Relaxed structures from a DFT study of the aqueous cleavage of the Si-N bond of Si(NHSiH3)2(NH2)-NH2 (a cluster model of silicon nitride) by HF2⁻ with NH4⁺; 3 further explicit waters, its parts already together

They can include metastable forms and fragments. Learned potentials proposed many of the starting structures.

The reactants' complex (2 F, 23 H, 5 N, 3 O and 3 Si atoms, singlet), relaxed in B3LYP-D4 in a continuum of water:
36
pbc="F F F"
N 1.164 -0.368 -0.772
Si 0.558 -0.808 0.881
N 1.779 -0.51 2.027
Si 2.614 -1.701 2.977
N 0.238 -2.485 0.797
Si -1.033 -3.387 1.558
N -0.78 0.216 1.137
F -0.709 -0.412 -2.659
F 1.832 2.189 -1.165
N -0.05 2.163 -3.056
O -2.173 3.106 -1.262
O -2.697 0.353 -1.211
O -0.027 2.957 0.529
H 1.95 -0.964 -1.056
H 0.417 -0.47 -1.521
H 2.043 0.461 2.2
H 1.687 -2.462 3.853
H 3.596 -0.98 3.821
H 3.33 -2.684 2.126
H 0.883 -3.042 0.23
H -2.106 -3.773 0.604
H -1.623 -2.539 2.62
H -0.484 -4.631 2.153
H -1.135 0.285 2.09
H -1.559 0.19 0.468
H 1.501 0.636 -0.852
H 0.776 2.264 -2.406
H -0.844 2.691 -2.65
H 0.17 2.504 -3.995
H -0.317 1.146 -3.071
H -1.451 3.14 -0.59
H -2.471 2.168 -1.237
H -3.522 -0.067 -1.496
H -1.981 0 -1.817
H 0.717 2.753 -0.098
H -0.292 2.062 0.843

The products' complex (2 F, 23 H, 5 N, 3 O and 3 Si atoms, singlet), relaxed in B3LYP-D4 in a continuum of water:
36
pbc="F F F"
N 0.995 1.392 0.871
Si 0.413 1.779 -0.951
N -1.195 2.105 -0.408
Si -2.547 2.543 -1.392
N 0.995 0.247 -1.496
Si 0.988 -0.353 -3.115
N -1.11 -2.222 4.02
F -0.029 2.207 -2.561
F 1.495 3.032 -0.924
N -2 -1.323 -0.432
O -0.192 -1.141 1.636
O 2.208 -2.017 0.798
O 3.781 0.232 0.644
H 0.836 2.182 1.502
H 2.005 1.183 0.898
H -1.412 1.969 0.577
H -3.725 2.635 -0.488
H -2.39 3.858 -2.065
H -2.861 1.539 -2.442
H 1.397 -0.391 -0.811
H -0.377 -0.477 -3.689
H 1.795 0.463 -4.059
H 1.585 -1.715 -3.07
H -1.277 -3.23 3.961
H -0.429 -2.086 4.772
H 0.517 0.565 1.276
H -2.159 -2.242 -0.852
H -1.986 -1.803 4.343
H -1.534 -0.748 -1.136
H -2.919 -0.907 -0.27
H -0.545 -1.535 2.485
H -0.9 -1.259 0.934
H 2.073 -2.553 0.002
H 1.296 -1.747 1.097
H 3.95 0.424 -0.29
H 3.256 -0.606 0.636

An intermediate (2 F, 23 H, 5 N, 3 O and 3 Si atoms, singlet), relaxed in B3LYP-D4 in a continuum of water:
36
pbc="F F F"
N -0.07 -2.048 1.444
Si -0.54 -1.244 -0.043
N 0.487 0.079 -0.574
Si 1.916 -0.126 -1.531
N -1.977 -1.646 -0.93
Si -2.079 -2.716 -2.28
N -1.585 0.068 1.051
F 0.448 1.927 1.813
F 0.377 -2.361 -1.002
N 1.839 -0.214 2.569
O -1.301 1.807 -2.037
O 2.606 3.122 0.862
O -1.175 3.457 0.297
H 0.33 -2.978 1.329
H -0.736 -2.075 2.216
H 0.537 0.882 0.061
H 1.603 -0.608 -2.897
H 2.545 1.219 -1.655
H 2.938 -1.03 -0.938
H -2.852 -1.189 -0.682
H -1.731 -4.124 -1.956
H -3.495 -2.699 -2.74
H -1.23 -2.305 -3.43
H -2.233 -0.373 1.71
H -0.964 0.695 1.589
H -0.674 1.147 -1.652
H 1.353 0.7 2.361
H 1.979 -0.326 3.577
H 2.75 -0.238 2.1
H 1.222 -0.991 2.195
H -2.15 0.684 0.459
H -0.826 2.193 -2.788
H 1.788 2.677 1.199
H 2.721 2.776 -0.035
H -1.242 2.939 -0.533
H -0.58 2.92 0.871

An intermediate (2 F, 23 H, 5 N, 3 O and 3 Si atoms, singlet), relaxed in B3LYP-D4 in a continuum of water:
36
pbc="F F F"
N 1.084 0.057 0.766
Si -0.724 -0.736 0.59
N -0.557 -1.496 2.15
Si -1.721 -2.506 2.92
N -0.228 -1.539 -0.872
Si -1.202 -2.569 -1.845
N -1.383 0.89 0.434
F -2.319 -1.424 0.424
F 1.912 1.482 -1.602
N -0.664 1.553 -2.233
O 0.93 2.59 2.342
O 1.857 3.573 -0.048
O 2.576 -0.966 -2.274
H 1.796 -0.655 0.947
H 1.384 0.56 -0.086
H 0.302 -1.352 2.677
H -3.011 -1.826 3.213
H -1.137 -2.927 4.224
H -2.042 -3.743 2.16
H 0.721 -1.4 -1.224
H -2.392 -1.897 -2.438
H -1.696 -3.783 -1.142
H -0.354 -3.032 -2.979
H 1.251 4.207 -0.46
H -2.387 0.964 0.592
H 1.137 0.746 1.531
H -1.071 1.33 -1.274
H -0.98 2.473 -2.553
H 0.386 1.545 -2.12
H -0.954 0.844 -2.912
H -0.92 1.641 0.944
H 1.557 2.852 3.032
H 1.275 3.002 1.511
H 1.889 2.797 -0.673
H 2.385 -0.024 -2.03
H 3.302 -1.232 -1.691
